When a (001) slab of AgVOF4 [P2_1/c, #14] is calculated with the study of adsorption in HSE06+D4 (starting from r²SCAN's structures), the ΔE_ads(CO) at the HSE06-D4 level is -0.46 eV.
When a (10-10) slab of ordered CuGa0.5Al0.5O2 [P-3m1, #164] is calculated with the study of adsorption in HSE06+D4 (starting from r²SCAN's structures), the ΔE_ads(CO) at the HSE06-D4 level is -0.47 eV.